Calculated properties

[r2SCAN] Y5Co4Ga3 (Pm): ΔH_f = -0.28 eV per atom
[HSE06] orthorhombic NaSr4GaAs2Te3 (Cccm): calculated bandgap energy = 1.76 eV
[r2SCAN] monoclinic Lu2SCl4 (C2/c): magnetization M = 0.00 μB per atom
[r²SCAN+rVV10] orthorhombic Na2PdSe2(110) (Immm): E_surf = 0.33 J/m²
[r2SCAN] orthorhombic BaBeH2F2(001) (Pnma): E_surf = 0.41 J/m²
[r2SCAN] tetragonal Mg3Pt6HgGa2 (I4/mmm): G = 59 GPa, Young's modulus (Y) = 159 GPa
[HSE06] rhombohedral InBS3 (R-3): calculated minimum direct energy gap = 1.16 eV
[r²SCAN+U+rVV10] Tl2Cu3SnO6 (P-3m1): largest local moment = 0.64 Bohr magnetons, saturation magnetization = 0.00 T, lowest energy among non-FM spin configurations, referenced to FM = -3 meV per magnetic atom
[r2SCAN] rhombohedral LuScCl6(0001) (R-3): CO adsorption energy with the functional used in this calculation = -0.05 eV
[r2SCAN] hexagonal Na2P(0001) (P-6m2) (remark: on the first side of (0001), with the saddle 0.67 eV below the gas): dissociative adsorption barrier of gas-phase H2O (r2SCAN) = 0.00 eV
[r²SCAN+rVV10] monoclinic LiTlBa2Mg4W2O8(PO4)4 (C2): G = 53 GPa, Young's modulus (Y) = 132 GPa
[r2SCAN] trigonal Ba3Si6O12N2(11-21) (P-3): E_surf = 0.98 J/m²
[r2SCAN] monoclinic Nb4CoGa (Pm): magnetization M = 0.00 μB per atom
[r2SCAN] rhombohedral ZrWC2 (R-3m): mass density = 10.81 g cm⁻³, decomposition energy (negative if stable) = 115 meV/atom, atomization energy per atom = 7.70 eV per atom, N(E_F) = 0.27 per eV per atom
[r2SCAN] orthorhombic Al4O2(BO4)(BO3) (Cmc21): hole self-trapping energy = 1.09 eV, ε_STH − ε_VBM = 2.65 eV
[r2SCAN] rhombohedral Ir3S8 (R-3): mass density = 7.53 g cm⁻³, decomposition energy (negative if stable) = -13 meV/atom, atomization energy per atom = 4.53 eV per atom